PET-OMAD-S (machine-learned potential) run on In2GaAlP3Sb in #8, -1% biaxial strain in the (001) plane finished: volume = 24.5 Å³ per atom
HISS run on AgTi4 in #139, +4.5% shear strain between [100] and [001] finished: density of states within about 0.2 eV of the Fermi level = 0.795 states/eV per atom, energy relative to the unstrained cell = 11.31 meV/atom, shear stress = 4.636 GPa
PBEsol+DMFT run on NiCo5 in #10 finished: largest lasting moment of a d shell in the paramagnet = 0.863 μB, largest instantaneous moment of a d shell = 1.637 μB, mass enhancement of the quasiparticles = 2.317
DFT-HSE06 run on LuNi4Ge in F-43m finished: lowest optical phonon at the zone centre (negative if imaginary) = 47.55 cm⁻¹
PBEsol+D3 run on KNa2ZnH5 in #71, -1% biaxial strain in the (001) plane finished: volume = 12.0 Å³ per atom
HSE12s run on ordered Si0.5Ge0.125Sn0.375 in #3 finished: lowest optical phonon at the zone centre (negative if imaginary) = 63.55 cm⁻¹
DFT (LDA) run on B7N4P3 in #119 finished: calculated smallest direct gap = 0.716 eV
r²SCAN-L run on MgTi2Zr in P4mm (remark: doubtful) finished: mean Fermi velocity = 2.002 10⁵ m/s
DFT (LDA) run on alpha-Zr2N2S finished: energy of formation = -2.05 eV per atom
DFT-PBEsol run on Ca2LaNbO6 in #146 (remark: without LO-TO splitting) finished: top optical phonon = 713 cm⁻¹
DFT-PBEsol run on TiVNi6 in #65 finished: lowest optical phonon at the zone centre (negative if imaginary) = 137.6 cm⁻¹
DFT-r2SCAN run on ordered Ta0.5Nb0.5Ni in #123 finished: resistivity times mean free path, ρλ (along c) = 6.288 10⁻¹⁶ Ω m²
HLE17 run on Fr2Na3Cl5 in C2/m finished: mean electron mass = 0.45 electron masses
BLYP run on Cu2ZnI4 in #121 finished: energy of formation = -0.44 eV per atom
DFT (LDA) run on ZrWS2Te2 in #156, at 2 GPa finished: density of states within about 0.2 eV of the Fermi level = 0.566 states/eV per atom
BEEF-vdW run on TiNbMoCu in #216 finished: volume = 15.9 Å³ per atom
DFT-PBEsol run on Sr2PtAuZn2Si4 in #21 finished: longitudinal speed of sound in a polycrystal = 4.755 km/s, transverse speed of sound in a polycrystal = 2.692 km/s, elastic Debye temperature = 337.9 K
DFT-PBEsol run on SrCaAg2Zn2Si4 in #21 finished: calculated band gap = 0.00 eV
DFT-r2SCAN run on K2S2O5 in #11 finished: static permittivity = 5.6
PET-MAD-S 1.6 (machine-learned potential) run on ordered Cd0.25Hg0.75S in #215 (remark: without LO-TO splitting) finished: top optical phonon = 270 cm⁻¹
OFR2 run on Au4Mg3In5 in #215 finished: volume = 22.2 Å³ per atom
DFT-HSE06 run on Ca2Pt2Ga in #12 finished: volume = 21.4 Å³ per atom
DFT (LDA) run on molybdenum mononitride (MoN) in #194, +1.5% uniaxial strain along [0001], other dimensions held finished: calculated band gap = 0.00 eV [experimental value: unstrained MoN (phase not stated): band gap 0 eV (a metal, no gap)]
DFT-r2SCAN run on Zr3SSe5 in #156, at 2 GPa finished: calculated smallest direct gap = 1.085 eV